First-principles data

compound & symmetry & theory & remark & highest phonon wavenumber at q = 0 (without LO–TO splitting) [cm^-1] \\
\hline
LuScAlN3 & Imm2 & PET-OMat-S+D3(BJ) (machine-learned potential) & without LO-TO splitting & 625 \\